Calculated properties

Lu2Nb4Ga3C3 (Cmcm), partner: Cu(111), face: (0 0 1) by a learned potential, on a structure that it relaxed and DFT didn't => interfacial work of adhesion to (111)-oriented copper, with both relaxation and energies from an ML potential rather than DFT 3.56 J m⁻², wetting ratio with the copper (111) surface predicted by a machine-learning force field on a geometry optimised by that force field and not by DFT 1.00